With r2SCAN with spin–orbit coupling, we obtain for electron transport in LaPdScTe₃ (space group No. 11) (remark: The undoped crystal's own electrons and holes change the coefficient by 10 μV/K or more up to 10²⁰ per cm³ at 300 K, up to 10²⁰ at 600 K and up to 10²⁰ at 900 K, and the second set's often at heavier doping and lower temperature too. Those values hang on the overlap, and on giving electrons and holes the same relaxation time. r2SCAN can close a real gap. HSE06 gives these bands no gap) a thermopower S with 1e+18 carriers/cm³ at 600 K of -11 μV K⁻¹, a thermopower S with 1e+19 carriers/cm³ at 600 K of -14 μV K⁻¹, a thermopower S with 1e+20 carriers/cm³ at 600 K of -39 μV K⁻¹ and a thermopower S with 1e+21 carriers/cm³ at 600 K of -46 μV K⁻¹.
Calculations on electrons in Hf2N2Se (space group P63/mmc) with HSE06 with spin–orbit coupling yield a thermopower S with 1e+18 carriers/cm³ at 600 K of -535 μV K⁻¹, a thermopower S with 1e+19 carriers/cm³ at 600 K of -339 μV K⁻¹, a thermopower S with 1e+20 carriers/cm³ at 600 K of -155 μV K⁻¹ and a thermopower S with 1e+21 carriers/cm³ at 600 K of -44 μV K⁻¹.
Calculations on electrons in PbZrO3 (space group R-3c) with r2SCAN with spin–orbit coupling yield a thermopower S with 1e+18 carriers/cm³ at 600 K of -611 μV K⁻¹, a thermopower S with 1e+19 carriers/cm³ at 600 K of -414 μV K⁻¹, a thermopower S with 1e+20 carriers/cm³ at 600 K of -227 μV K⁻¹ and a thermopower S with 1e+21 carriers/cm³ at 600 K of -97 μV K⁻¹.
With HSE06 with spin–orbit coupling, we obtain for electron transport in Ca₂WO₅ (space group No. 14) a thermopower S with 1e+18 carriers/cm³ at 600 K of -772 μV K⁻¹, a thermopower S with 1e+19 carriers/cm³ at 600 K of -573 μV K⁻¹, a thermopower S with 1e+20 carriers/cm³ at 600 K of -376 μV K⁻¹ and a thermopower S with 1e+21 carriers/cm³ at 600 K of -182 μV K⁻¹.
With HSE06 with spin–orbit coupling, we obtain for holes in the valence band of InS (space group No. 166) a thermopower S with 1e+18 carriers/cm³ at 600 K of 557 μV K⁻¹, a thermopower S with 1e+19 carriers/cm³ at 600 K of 360 μV K⁻¹, a thermopower S with 1e+20 carriers/cm³ at 600 K of 174 μV K⁻¹ and a thermopower S with 1e+21 carriers/cm³ at 600 K of 49 μV K⁻¹.
With HSE06 with spin–orbit coupling, we obtain for electron transport in CdAlSbTe (space group No. 160) a thermopower S with 1e+18 carriers/cm³ at 600 K of -334 μV K⁻¹, a thermopower S with 1e+19 carriers/cm³ at 600 K of -188 μV K⁻¹ and a thermopower S with 1e+20 carriers/cm³ at 600 K of -148 μV K⁻¹.
Calculations on holes in the valence band of BaYGaS₄ (space group No. 11) with HSE06 with spin–orbit coupling yield a thermopower S with 1e+18 carriers/cm³ at 600 K of 641 μV K⁻¹, a thermopower S with 1e+19 carriers/cm³ at 600 K of 443 μV K⁻¹, a thermopower S with 1e+20 carriers/cm³ at 600 K of 249 μV K⁻¹ and a thermopower S with 1e+21 carriers/cm³ at 600 K of 72 μV K⁻¹.
With HSE06 with spin–orbit coupling, we obtain for electron transport in AuAlS₂ (space group No. 194) a thermopower S with 1e+18 carriers/cm³ at 600 K of -525 μV K⁻¹, a thermopower S with 1e+19 carriers/cm³ at 600 K of -328 μV K⁻¹ and a thermopower S with 1e+20 carriers/cm³ at 600 K of -148 μV K⁻¹.
With HSE06 with spin–orbit coupling, we obtain for electron transport in Cu₂CdSiSe₂S₂ (space group No. 5) a thermopower S with 1e+18 carriers/cm³ at 600 K of -367 μV K⁻¹, a thermopower S with 1e+19 carriers/cm³ at 600 K of -182 μV K⁻¹ and a thermopower S with 1e+20 carriers/cm³ at 600 K of -59 μV K⁻¹.
Calculations on electrons in Ge8Se7S (space group P-1) with HSE06 with spin–orbit coupling yield a thermopower S with 1e+18 carriers/cm³ at 600 K of -630 μV K⁻¹, a thermopower S with 1e+19 carriers/cm³ at 600 K of -432 μV K⁻¹, a thermopower S with 1e+20 carriers/cm³ at 600 K of -239 μV K⁻¹ and a thermopower S with 1e+21 carriers/cm³ at 600 K of -60 μV K⁻¹.
With r2SCAN with spin–orbit coupling, we obtain for electron transport in orthorhombic ZnGeN₂ (space group No. 33) a thermopower S with 1e+18 carriers/cm³ at 600 K of -378 μV K⁻¹, a thermopower S with 1e+19 carriers/cm³ at 600 K of -191 μV K⁻¹ and a thermopower S with 1e+20 carriers/cm³ at 600 K of -61 μV K⁻¹.
With r2SCAN with spin–orbit coupling, we obtain for electron transport in clinopyroxene CaMgSi₂O₆ a thermopower S with 1e+18 carriers/cm³ at 600 K of -483 μV K⁻¹, a thermopower S with 1e+19 carriers/cm³ at 600 K of -288 μV K⁻¹ and a thermopower S with 1e+20 carriers/cm³ at 600 K of -116 μV K⁻¹.
Calculations on electrons in RbNdSe2 (space group R-3m) with r2SCAN with spin–orbit coupling yield a thermopower S with 1e+18 carriers/cm³ at 600 K of -624 μV K⁻¹, a thermopower S with 1e+19 carriers/cm³ at 600 K of -426 μV K⁻¹, a thermopower S with 1e+20 carriers/cm³ at 600 K of -234 μV K⁻¹ and a thermopower S with 1e+21 carriers/cm³ at 600 K of -83 μV K⁻¹.
With r2SCAN with spin–orbit coupling, we obtain for electron transport in Pb₂(SeO₄)F₂ (space group No. 15) a thermopower S with 1e+18 carriers/cm³ at 600 K of -690 μV K⁻¹, a thermopower S with 1e+19 carriers/cm³ at 600 K of -493 μV K⁻¹, a thermopower S with 1e+20 carriers/cm³ at 600 K of -300 μV K⁻¹ and a thermopower S with 1e+21 carriers/cm³ at 600 K of -133 μV K⁻¹.
Calculations on electron transport in C₁₈H₂₄CdN₁₀O₆ (space group No. 2) with r2SCAN with spin–orbit coupling (remark: The electrons are so heavy that they may hop rather than move in bands, which the calculation assumes) yield a thermopower S with 1e+18 carriers/cm³ at 600 K of -767 μV K⁻¹, a thermopower S with 1e+19 carriers/cm³ at 600 K of -568 μV K⁻¹, a thermopower S with 1e+20 carriers/cm³ at 600 K of -369 μV K⁻¹ and a thermopower S with 1e+21 carriers/cm³ at 600 K of -162 μV K⁻¹.
Calculations on electrons in YbMg2Sb2 (space group P-3m1) with r2SCAN with spin–orbit coupling (remark: The undoped crystal's own electrons and holes change the coefficient by 10 μV/K or more up to 10²⁰ per cm³ at 300 K, up to 10²⁰ at 600 K and up to 10²¹ at 900 K, and the second set's often at heavier doping and lower temperature too. Those values hang on the overlap, and on giving electrons and holes the same relaxation time. r2SCAN can close a real gap. HSE06 gives these bands a gap of 0.65 eV) yield a thermopower S with 1e+18 carriers/cm³ at 600 K of -76 μV K⁻¹, a thermopower S with 1e+19 carriers/cm³ at 600 K of -76 μV K⁻¹, a thermopower S with 1e+20 carriers/cm³ at 600 K of -75 μV K⁻¹ and a thermopower S with 1e+21 carriers/cm³ at 600 K of -59 μV K⁻¹.
Calculations on holes in Nb2O3 (space group R-3) with r2SCAN with spin–orbit coupling (remark: The undoped crystal's own electrons and holes change the coefficient by 10 μV/K or more up to 10¹⁸ per cm³ at 300 K, up to 10²⁰ at 600 K and up to 10²⁰ at 900 K, and the second set's often at heavier doping and lower temperature too. Those values hang on the gap, and on giving electrons and holes the same relaxation time. r2SCAN usually makes a gap too narrow. HSE06 gives these bands a gap of 0.49 eV) yield a thermopower S with 1e+18 carriers/cm³ at 600 K of 181 μV K⁻¹, a thermopower S with 1e+19 carriers/cm³ at 600 K of 187 μV K⁻¹, a thermopower S with 1e+20 carriers/cm³ at 600 K of 177 μV K⁻¹ and a thermopower S with 1e+21 carriers/cm³ at 600 K of 55 μV K⁻¹.
With r2SCAN with spin–orbit coupling, we obtain for holes in Ag6TeO6 (space group R-3) (remark: The undoped crystal's own electrons and holes change the coefficient by 10 μV/K or more up to 10¹⁹ per cm³ at 600 K and up to 10²⁰ at 900 K, and the second set's often at heavier doping and lower temperature too. Those values, of which some even have their sign reversed, hang on the gap, and on giving electrons and holes the same relaxation time. r2SCAN usually makes a gap too narrow. HSE06 gives these bands a gap of 1.20 eV) a thermopower S with 1e+18 carriers/cm³ at 600 K of -150 μV K⁻¹, a thermopower S with 1e+19 carriers/cm³ at 600 K of 258 μV K⁻¹, a thermopower S with 1e+20 carriers/cm³ at 600 K of 377 μV K⁻¹ and a thermopower S with 1e+21 carriers/cm³ at 600 K of 183 μV K⁻¹.
With r2SCAN with spin–orbit coupling, we obtain for holes in the valence band of Cu₃VSe₂S₂ (space group No. 35) (remark: The undoped crystal's own electrons and holes change the coefficient by 10 μV/K or more up to 10¹⁸ per cm³ at 900 K, and the second set's often at heavier doping and lower temperature too. Those values hang on the gap, and on giving electrons and holes the same relaxation time. r2SCAN usually makes a gap too narrow. HSE06 gives these bands a gap of 1.77 eV) a thermopower S with 1e+18 carriers/cm³ at 600 K of 669 μV K⁻¹, a thermopower S with 1e+19 carriers/cm³ at 600 K of 472 μV K⁻¹, a thermopower S with 1e+20 carriers/cm³ at 600 K of 282 μV K⁻¹ and a thermopower S with 1e+21 carriers/cm³ at 600 K of 120 μV K⁻¹.
Calculations on electron transport in GaTe (space group No. 160) with HSE06 with spin–orbit coupling yield a thermopower S with 1e+18 carriers/cm³ at 600 K of -526 μV K⁻¹, a thermopower S with 1e+19 carriers/cm³ at 600 K of -330 μV K⁻¹, a thermopower S with 1e+20 carriers/cm³ at 600 K of -151 μV K⁻¹ and a thermopower S with 1e+21 carriers/cm³ at 600 K of -58 μV K⁻¹.
With r2SCAN with spin–orbit coupling, we obtain for holes in the valence band of Th3P4-type Hf₃N₄ a thermopower S with 1e+18 carriers/cm³ at 600 K of 611 μV K⁻¹, a thermopower S with 1e+19 carriers/cm³ at 600 K of 414 μV K⁻¹, a thermopower S with 1e+20 carriers/cm³ at 600 K of 225 μV K⁻¹ and a thermopower S with 1e+21 carriers/cm³ at 600 K of 93 μV K⁻¹.
With HSE06 with spin–orbit coupling, we obtain for electron transport in ZnPtTeO₆ (space group No. 163) a thermopower S with 1e+18 carriers/cm³ at 600 K of -465 μV K⁻¹, a thermopower S with 1e+19 carriers/cm³ at 600 K of -271 μV K⁻¹, a thermopower S with 1e+20 carriers/cm³ at 600 K of -110 μV K⁻¹ and a thermopower S with 1e+21 carriers/cm³ at 600 K of -75 μV K⁻¹.
With r2SCAN with spin–orbit coupling, we obtain for holes in the valence band of HoAuSn (space group No. 216) (remark: The undoped crystal's own electrons and holes change the coefficient by 10 μV/K or more up to 10²⁰ per cm³ at 300 K, up to 10²⁰ at 600 K and up to 10²⁰ at 900 K, and the second set's often at heavier doping and lower temperature too. Those values, of which some even have their sign reversed, hang on the overlap, and on giving electrons and holes the same relaxation time. r2SCAN can close a real gap. In the DFT code and without spin-orbit coupling, HSE06 gives these bands a gap of 0.21 eV) a thermopower S with 1e+18 carriers/cm³ at 600 K of -40 μV K⁻¹, a thermopower S with 1e+19 carriers/cm³ at 600 K of -32 μV K⁻¹, a thermopower S with 1e+20 carriers/cm³ at 600 K of 45 μV K⁻¹ and a thermopower S with 1e+21 carriers/cm³ at 600 K of 47 μV K⁻¹.
Calculations on holes in the valence band of B2 RuSi with HSE06 with spin–orbit coupling yield a thermopower S with 1e+18 carriers/cm³ at 600 K of -14 μV K⁻¹, a thermopower S with 1e+19 carriers/cm³ at 600 K of -14 μV K⁻¹, a thermopower S with 1e+20 carriers/cm³ at 600 K of -14 μV K⁻¹ and a thermopower S with 1e+21 carriers/cm³ at 600 K of -11 μV K⁻¹.